Simulation summary

| formula | space group | case | theory | result | observed |
|---|---|---|---|---|---|
| Tl2SiTe3 | P-1 | temperature: 600, bands: hse06, carriers: electrons, doping: 19 | r2SCAN's bands fitted to HSE06's (with spin-orbit coupling) | bandgap of the input band structure (HSE06 with SOC) 1.02 eV | - |
| Pd7AuGe | Imm2 | - | PBEsol | density ρ 12.68 g/cm^3; energy above the convex hull of competing phases 46 meV/atom; density of states at the Fermi level 1.02 per eV per atom | - |
| La2Rh5PdB4 | Pmmm | - | r2SCAN | shear modulus G 99 GPa; modulus of elasticity in tension 256 GPa | - |
| Zn2Sn2Sb3As | C2 | - | r2SCAN+rVV10 | shear modulus G 29 GPa; modulus of elasticity in tension 73 GPa | - |
| TiAl2B6 | P6/mmm | - | r2SCAN | formation enthalpy -0.4 eV per atom | - |
| Sc3GaC(2 1 0) slab | Pm-3m | - | r2SCAN | surface energy σ 1.9 J m⁻² | - |
| Heusler Co2FeSn(1 1 0) slab | - | - | r2SCAN | E_vac − EF 4.6 eV | - |
| Li2Hf3N4 | R-3m | - | r2SCAN | shear modulus G 145 GPa; modulus of elasticity in tension 346 GPa | - |
| Al6WO12 | R-3 | - | r2SCAN | BTE-calculated LTC along the a axis at 300 K using r2SCAN 14.86 W/m-K; r2SCAN lattice thermal conductivity κL in the b direction at 300 K from the phonon Boltzmann equation 14.86 W/m-K; lattice thermal conductivity along the c axis at 300 K (BTE, r2SCAN) 13.12 W/m-K; phonon mean-free-path at a normalised accumulated thermal conductivity of 0.5 at 300 K (Peierls–Boltzmann equation, r²SCAN) 70.8 nm; directionally averaged lattice thermal conductivity κl at 300 K for a monoisotopic composition (Peierls–Boltzmann equation, r2SCAN) 14.36 W/m-K; 4-phonon to total scattering rate ratio for heat-carrying modes (phonon BTE, r2SCAN, 300 K) 1.9 % | - |
| half-Heusler niobium iron antimonide | - | - | AMSET without the carriers' screening of phonons (r2SCAN's bands fitted to HSE06's, with spin-orbit coupling) | hole mobility at 900 K (AMSET) 16 cm2/V·s; AMSET power factor S²σ at optimal hole doping at 900 K 100.0 μW/(cm K²); AMSET thermopower at 900 K for 10¹⁹ cm⁻³ hole doping 596 μV/K; maximum p-type thermoelectric figure of merit at 900 K (assumed κL) 2.90; AMSET hole mobility along the second-best axis at 900 K 16 cm2/V·s; Fröhlich scattering rate for holes in the pristine material at 900 K 99.5 per ps | - |
| NaRhPdSb | P4/nmm | - | PBEsol | K0 117 GPa | - |
| Be3SiAs2Te2 | I-42d | - | HSE06 | computed energy band gap 1.6 eV | - |
| CaI2 | P-3m1 | - | r2SCAN+rVV10 | density ρ 4.05 g/cm^3; energy above the convex hull of competing phases -704 meV/atom; energy of cohesion 3.56 eV per atom | density 3.96 g/cm³ (hexagonal), cohesive energy 224.7 kcal/mol |
| MnBeB3 | P21/m | (001) surface, no spin | r2SCAN | surface energy σ 2.4 J m⁻² | - |
| Ag4Mn3O8 | R-3m | - | r2SCAN+U | shear modulus G 44 GPa; modulus of elasticity in tension 119 GPa | - |
| Ga3AlO6 | R-3 | - | r2SCAN | formation enthalpy -2.3 eV per atom | - |